First-principles data

Crystal  Space group  Functional  Remark  Heat of formation [eV/atom]
Pb₂CGe  R3m  PBE  doubtful: it includes the strain energy of another functional's geometry  1.01
In₂Ga₃N₃As₂  R3m  rev-vdW-DF2  -  -0.15
SnSi2Ge3  P3m1  PBEsol  -  0.08
ordered Ir₂Si₀.₅Ge₀.₅  P6̄m2  RPBE  -  -0.13
NbMoSi₄  Cmme  MACE-MPA-0 (machine-learned potential)  -  -0.50
W₆C₅  C2/m  r2SCAN  -  0.10
BaSr₂Ti₃O₉  P3̄m1  LDA  doubtful: it includes the strain energy of another functional's geometry  -3.50
CdSnSTe  R3m  PBE  -  -0.33